DFT results

Calculations on W at the vanadium position in orthorhombic HfVGa in Imma (1 in every 12 substituted) with r²SCAN yield a lattice constant a of 5.027 Å, a unit cell dimension b of 5.256 Å, a lattice constant c of 7.482 Å, a mean dopant–neighbour distance over the 6 closest atoms of 2.618 Å and a change in average atomic volume of 0.447 %.

Calculations on tetragonal Ba₃In₂O₄S₂ in I4/mmm with r²SCAN yield a directional harmonic mean hole mass ⟨1/mh*⟩⁻¹ of 0.615 m0.

With r²SCAN+SOC, we obtain for the (101) face of tetragonal Rh₂In₂Sn in P4/mbm (11.4 Å thick film) (remark: doubtful: it includes the strain energy of another functional's geometry) a specific surface energy of 1.11 J m-2.

With GGA-PBEsol, we obtain for Zn at the Sn position in orthorhombic AuIn₃SnSb in Pmm2 (1 in every 4 substituted) an average DOS within approximately ±0.4 eV of the Fermi level of 0.442 states/eV per atom.

With HSE, we obtain for Hf at the Nb position (8-fold site) in tetragonal Nb₅W₄ in I4/mmm (1 in every 15 substituted) a ΔE_sub of 0.51 eV.

With PET-OMat-S (machine-learned potential), we obtain for trigonal MnHfAs₂ in P3̄m1 a bulk modulus of 73 GPa.

Calculations on P at the O position in tetragonal scandium oxyfluoride in P4₁2₁2 (1 in every 16 substituted) with HSE yield a lattice constant a of 4.965 Å, a lattice constant c of 6.397 Å, a mean dopant–neighbour distance over the 3 closest atoms of 2.446 Å and a change in average atomic volume of 3.736 %.

Calculations on monoclinic W₃ReSSe₇ in Pm with rVV10 yield an E_f of -0.39 eV/atom.